First-principles data

CrNa2O4Sc [P2/m, No. 10] / r2SCAN / largest atomic spin magnetic moment: 2.604 μB
Rb2RhCo2S4 [Fmmm], (110) surface, 7.4 Å film / r2SCAN / largest atomic spin magnetic moment: 1.755 μB
Cl6K2MnNa [I4/m, No. 87], neutral Cl self-interstitial (Cl_i), 30-atom cell / PBEsol / largest atomic spin magnetic moment: 3.515 μB
HfMoO4 [I41/amd, No. 141], (110) slab, 7.0 Å film / N12 / largest atomic spin magnetic moment: 1.666 μB
Li3O4U [I4/mmm, No. 139], (100) slab, 11.1 Å film / PBEsol+U / largest atomic spin magnetic moment: 0.832 μB
Ni5O8 [C2/m, No. 12], (100) slab, 13.5 Å film / HSE06 (remark: not the ground state) / largest atomic spin magnetic moment: 1.704 μB
FeRhNi6 [P-6m2], neutral Fe-on-Ni antisite (site 2 of 2), 24-atom cell / HSE06 / largest atomic spin magnetic moment: 3.456 μB
CrF8Mn2Sr [Cmmm, No. 65], (100) slab, 3.5 Å film / HSEsol (remark: not the ground state) / largest atomic spin magnetic moment: 4.415 μB
Al4CoCu2 [R-3m, No. 166] / HSE06 / largest atomic spin magnetic moment: 1.729 μB
CdCl6CrTl [P312, No. 149], (11-20) slab, 6.5 Å film / optB88-vdW / largest atomic spin magnetic moment: 2.747 μB
Ca2O3V [Immm, No. 71] / vdW-DF2 / largest atomic spin magnetic moment: 2.387 μB
NiWO4 (nickel tungsten oxide) [P21/c, No. 14], (001) slab, 7.5 Å film / HSE06 / largest atomic spin magnetic moment: 1.727 μB